{"formula": "Cu3Ti(PO4)4", "sg": "Pm", "xc": "DFT-r2SCAN", "pressure coefficient of the band gap dE_g/dP [meV/GPa]": 37.8, "theoretical bandgap volume deformation potential αV [eV]": -1.41, "theoretical derivative of the smallest direct gap with respect to ln V [eV]": 0.89, "bulk modulus [GPa]": 37.2}
{"formula": "Bi3SbSe3", "sg": "P21/m", "xc": "r2SCAN+rVV10", "pressure coefficient of the band gap dE_g/dP [meV/GPa]": -67.9, "theoretical bandgap volume deformation potential αV [eV]": 1.60, "bulk modulus [GPa]": 23.6}
{"formula": "ordered Ba0.5Sr0.5TiN2", "sg": "P4mm, no. 99", "xc": "DFT-r2SCAN", "pressure coefficient of the band gap dE_g/dP [meV/GPa]": -18.3, "theoretical bandgap volume deformation potential αV [eV]": 2.08, "theoretical derivative of the smallest direct gap with respect to ln V [eV]": 0.93, "bulk modulus [GPa]": 113}
{"formula": "Os2Ca2O7", "sg": "C2, no. 5", "xc": "DFT-r2SCAN", "pressure coefficient of the band gap dE_g/dP [meV/GPa]": -5.0, "theoretical bandgap volume deformation potential αV [eV]": 0.83, "theoretical derivative of the smallest direct gap with respect to ln V [eV]": 0.61, "d(log moment)/d(log volume)": 0.11, "bulk modulus [GPa]": 165}
{"formula": "pyrite-type PtP2", "sg": "Pa-3", "xc": "DFT-r2SCAN", "pressure coefficient of the band gap dE_g/dP [meV/GPa]": 30.8, "theoretical bandgap volume deformation potential αV [eV]": -5.90, "theoretical derivative of the smallest direct gap with respect to ln V [eV]": -3.55, "bulk modulus [GPa]": 192}
{"formula": "cotunnite hafnia", "sg": "Pnma, no. 62", "xc": "DFT-r2SCAN", "pressure coefficient of the band gap dE_g/dP [meV/GPa]": -6.1, "theoretical bandgap volume deformation potential αV [eV]": 1.50, "theoretical derivative of the smallest direct gap with respect to ln V [eV]": 1.50, "bulk modulus [GPa]": 248, "experiment": "bulk modulus = 340 GPa (PbCl2 type)"}
{"formula": "Pt2Fe2O7", "sg": "Fd-3m, no. 227", "xc": "r2SCAN+U", "pressure coefficient of the band gap dE_g/dP [meV/GPa]": 13.4, "theoretical bandgap volume deformation potential αV [eV]": -3.05, "theoretical derivative of the smallest direct gap with respect to ln V [eV]": -3.05, "d(log moment)/d(log volume)": 0.05, "bulk modulus [GPa]": 228}
{"formula": "PbSn3Te4", "sg": "Cmmm", "xc": "r2SCAN+rVV10", "pressure coefficient of the band gap dE_g/dP [meV/GPa]": -69.7, "theoretical bandgap volume deformation potential αV [eV]": 3.21, "theoretical derivative of the smallest direct gap with respect to ln V [eV]": 3.19, "bulk modulus [GPa]": 46.0}